[DFT (r2SCAN)] ZrWO₅ (space group Pm, No. 6), biaxially strained by -1% in the (001) plane (remark: doubtful): energy relative to the unstrained cell = 3.018 meV/atom
[DFT (PBE)] aluminium nitride (AlN): calculated band gap = 4.0 eV [measured: band gap 6.2 eV (adamantine, 300 K)]